* trigonal HfTaSnS6 (P3m1), neutral sulfur vacancy (VS) (site 5 of 6), 36-atom cell: HSE06+D3(BJ) density of states N(E) averaged over approximately EF ± 0.4 eV 0.095 states/eV per atom
* tetragonal HfTiGe (P4/nmm), neutral titanium-on-hafnium antisite (TiHf), 24-atom cell: HISS density of states N(E) averaged over approximately EF ± 0.4 eV 0.554 states/eV per atom
* monoclinic Li6La2Ag7Au (Pm): PET-MAD-S 1.6 (machine-learned potential) heat of formation -0.26 eV per atom
* tetragonal Sc5FeZn4(110) surface (P4/mmm), 4.6 Å film: PBEsol surface energy 1.45 J/m2
* orthorhombic LiZnCl3 (Cmc21), nanosheet, 2 layers: rVV10 cleaving energy 0.25 J/m2
* gamma'-molybdenum monocarbide: optB88-vdW density of states N(E) averaged over approximately EF ± 0.4 eV 0.425 states/eV per atom
* monoclinic Ag5Cu2 (C2/m), neutral copper vacancy (VCu), 35-atom cell: r²SCAN mean outward relaxation of the nearest neighbours around the defect -0.042 Å, largest atomic shift in the host crystal 0.129 Å
* rhombohedral HgInPSe(11-20) surface (R3m), 10.5 Å film: HISS IP 6.02 eV
* hexagonal Ti6FeIn2 (P-62m), tungsten-for-titanium substitution (WTi) (13-fold site), 1 in 18: r²SCAN+SOC density of states N(E) averaged over approximately EF ± 0.4 eV 1.033 states/eV per atom
* cubic VMn2Ga (Fm-3m): r²SCAN (remark: doubtful) reflectance at 589 nm 47.76 %, optical constant n at 193 nm 1.582
* tetragonal MgLa2Au3Ga4 (P-4m2), neutral gallium vacancy (VGa) (site 3 of 3), 30-atom cell, from the pure elements: PBEsol E_f 1.36 eV
* cubic radium telluride (RaTe) (Fm-3m), (110) facet, 12.6 Å film: SCAN+rVV10 IP 3.93 eV
* orthorhombic VMo3Ge8 (Immm): r²SCAN theoretical density 8.536 g/cm³, average nearest-neighbor distance ⟨dNN⟩ 2.660 Å, unit-cell parameter a 4.671 Å, b lattice parameter 8.200 Å, c-axis length 9.344 Å, average distance from Mo to its 10 nearest neighbors 2.709 Å
* monoclinic Ta5Co (P2/m): SevenNet-l3i5 (machine-learned potential) cell volume per atom 17.1 Å3/atom
* trigonal CsMnVCl6 (P312), neutral hydrogen interstitial defect (H_{i}), 27-atom cell: r²SCAN density of states N(E) averaged over approximately EF ± 0.4 eV 0.189 states/eV per atom, spin polarisation near the Fermi level 100 %, total spin magnetic moment of the cell 22 Bohr magnetons, largest on-site spin moment 4.546 Bohr magnetons
* rhombohedral RuCo2PtAl4(11-20) surface (R-3m), 4.1 Å film: r²SCAN (remark: doubtful) workfunction 4.84 eV